{"compound": "alpha-quartz silica", "system": "B-on-Si substitution neighboring the Cu interstitial, charge +1, spin 1/2, about C1 symmetry, nucleus: Cu with 3 O at 1.84 to 2.00 Å and 1 B at 2.53 Å, part of the defect and with the most spin", "method": "PBEsol on HSE06 geometries", "remark": "transition-metal guests' couplings missed their lab check; much of the isotropic part may be the PAW potential's error; the orbital term is left out, and may be large", "isotropic hyperfine coupling constant a_iso for ⁶³Cu [MHz]": 93.3}
{"compound": "alpha-alumina", "space_group": "R3̄c", "system": "Cu-on-Al substitution, charge +1, spin 1/2, about C1 symmetry, nucleus: Cu with 6 O at 1.86 to 1.99 Å, part of the defect and with the most spin", "method": "DFT-HSE06", "remark": "transition-metal guests' couplings missed their lab check; much of the isotropic part may be the PAW potential's error; the orbital term is left out, and may be large", "isotropic hyperfine coupling constant a_iso for ⁶³Cu [MHz]": -314}